First-principles data

Bi adatom on free-standing 1L 1H-MoSe2 with one top-face Se atom exchanged for O, TS for passing through the sheet / r2SCAN+rVV10 / shortest Bi-Mo distance 2.68 angstrom / E_def of the sheet 6.64 eV